Calculated properties

vysotskite (PdS) [P42/m], Li substituting for Pd (site 3 of 3), 1 in 16 | PBEsol | energy of substitution: -0.30 eV
paramontroseite vanadium(IV) oxide [Pnma], point defect Pt_V, 1 in every 8 substituted | PBEsol | unit-cell parameter a: 9.310 angstrom | lattice constant b: 2.852 angstrom | cell length c: 4.814 angstrom | mean dopant-site bond length (CN = 6): 2.000 angstrom | relative variation of the volume per atom: 2.286 %
LaCaSe2 [P4/mmm] | PBEsol+D3 | formation energy: -2.00 eV atom⁻¹
BaRuO4 [P21/c], F substituting for O (site 4 of 4), 1 in 16 | PBE0 | calculated largest gap near E_F: 2.974 eV | calculated ε(lowest unoccupied) − ε(highest occupied): 2.974 eV | total magnetic moment per cell: 7 μ_B | largest atomic spin magnetic moment: 0.946 μ_B
ZrY5N6(010) [C2/m], film 15.3 angstroms in thickness | r²SCAN+SOC (remark: doubtful: it includes the strain energy of another functional's geometry) | surface energy: 2.22 J m⁻²
Ti2LaKO6 [Imm2], point defect K_La (q = 0), simulation box of 40 atoms | r2SCAN | total magnetic moment per cell: 2 μ_B | largest atomic spin magnetic moment: 0.129 μ_B
MoNbCN [P-6m2], point defect Sb_Mo, 1 in every 8 substituted | r2SCAN | unit-cell parameter a: 2.992 angstrom | cell length c: 11.40 angstrom | mean dopant-site bond length (CN = 6): 2.340 angstrom | relative variation of the volume per atom: 3.039 %
Ti4Cr2C3N3 [P3m1] | HISS | largest atomic spin magnetic moment: 2.552 μ_B